Computed values

| Crystal | Space group | System | Functional | Remark | Work function [eV] |
|---|---|---|---|---|---|
| monoclinic SrSb2 (110) surface | #11 | 12.7 Å film | DFT-PBEsol | - | 4.16 |
| tetragonal NbAu (110) surface | #123 | 8.0 Å film | mBEEF | - | 4.42 |
| tetragonal Nb4WSi3 (101) surface | #140 | 11.2 Å film | r2SCAN+SOC | - | 4.04 |
| monoclinic Nb6CP2 (110) surface | #12 | 9.5 Å film | DFT-HSE06 | - | 3.64 |
| monoclinic V9W (010) surface | #11 | 8.4 Å film | SOGGA | - | 4.82 |
| tetragonal SrZnIn2Sn (100) surface | #107 | 4.7 Å film | HSE12s | - | 3.95 |
| tetragonal LaRuSn3 (100) surface | #107 | 7.1 Å film | DFT-PBEsol | - | 4.12 |
| TiTa4Mn5 | P4/mmm | (110) surface, 4.3 Å film | DFT-r2SCAN | doubtful | 4.53 |